Simulation summary

Within r2SCAN+U, orthorhombic GaO8P2Sc in Pmc21 is found to have a volume of 11.7 Å3/atom.

cubic CaMn3O12V4 in Im-3 was studied in r2SCAN meta-GGA, where its volume equals 10.0 Å3/atom.

hexagonal P3Ti5 in P63/mcm was studied in r2SCAN meta-GGA, where its volume equals 14.4 Å3/atom.

orthorhombic O4PaSr2 in Pbam was studied in r2SCAN+rVV10, where its volume equals 16.4 Å3/atom.

orthorhombic Ge3PbSe4 in Pmn21 was studied in r2SCAN+rVV10, where its volume equals 25.0 Å3/atom.

Within r2SCAN meta-GGA, Dy3SiS2 in Immm is found to have a volume of 22.4 Å3/atom.

monoclinic C3Mo2Nb2 in C2/m was studied in r2SCAN meta-GGA, where its volume equals 12.1 Å3/atom.

orthorhombic KO7V3 in Pmmn was studied in r2SCAN meta-GGA, where its volume equals 14.5 Å3/atom.